DFT results

Within SevenNet-0 (machine-learned potential), ordered Ge0.5Si0.5O2 (010) (space group Cmmm) (film 12.3 angstroms in thickness) is found to have a surface energy of 0.91 J/m².

Within GGA-PBE, the (110) surface of Ba2CaOsO6 (space group Fm-3m) (11.9 Å film) is found to have a surface energy of 0.85 J/m².